Simulation summary

thortveitite-type manganese(II) pyrophosphate(11-1) surface (terminated by a half layer of O over O and Mn, from the bulk band edges) was studied in r²SCAN+U, where its CBM depth below vacuum equals 2.5 eV.
LaRh3Ga2(0001) surface (P6/mmm) (terminated by LaGa2 over 3 Rh) was studied in r²SCAN, where its workfunction equals 3.8 eV.
Within r²SCAN+rVV10, C18H20N4NiO6(1-10) surface (P-1) (terminated by H (out of H2O) over H, a half layer of C, C, H (out of CH), C, H, C (out of CH), H, a half layer of C, CO, H, HO (out of H2O) and N) is found to have a surface energy σ of 0.2 J m⁻².
Within r²SCAN, the (001) surface of Hf3Cu4Si4 (Immm) (ending in HfSi2 over Hf) is found to have a workfunction of 4.5 eV.
Within HSE, Y_Ga in Y4Ga2O9 (P2_1/c) (reduced coordinates (0.09, 0.67, 0.39), position 4e) is found to have a (0/2−) charge transition level above the VBM of 4.57 eV and a (0/2−) charge transition level below the CBM of 0.77 eV.
Cs2MnVS4 (Fddd) was studied in r²SCAN+rVV10, where its average volume per atom equals 30 Å3/atom.
C on Al's site next to La on Al's site in α-Al2O3 (R-3c) was studied in HSE (remark: C_Al–La_Al(+3) may not be converged; the host may rearrange around C_Al–La_Al(+3)), where its pairing energy (Fermi level at the valence band maximum, energy cost of separating the pair) equals -0.03 eV.
The (110) surface of CdZnS2 (Pmc21) (ending in CdZnS2 over CdZnS2) was studied in r²SCAN, where its surface energy σ equals 0.4 J m⁻².